First-principles data

rev-vdW-DF2 run on N(ads) on the Sc-terminated (010) face of ScSi, axes c < a < b, the most weakly bound atom of an adsorbed layer of 5.2 N atoms/nm² (3 per cell), with the others left on the surface, most stable site finished: vibrational frequency of N in the fixed host (lowest of three modes) = 309 cm⁻¹, vibrational frequency of N in the fixed host (middle of three modes) = 373 cm⁻¹, vibrational frequency of N in the fixed host (highest of three modes) = 609 cm⁻¹
rev-vdW-DF2 run on subsurface interstitial N under the Si-terminated NiSi2(111) surface, the most weakly bound atom of an adsorbed layer of 5.9 N atoms/nm² (3 per cell), with the others left on the surface, most stable site 2.58 to 5.16 Å deep (remark: the layer reconstructs the surface, and other reconstructions may be lower; a whole plane shifted sideways, so it may depend on the slab's size) finished: vibrational frequency of N in the fixed host (lowest of three modes) = 409 cm⁻¹, vibrational frequency of N in the fixed host (middle of three modes) = 610 cm⁻¹, vibrational frequency of N in the fixed host (highest of three modes) = 732 cm⁻¹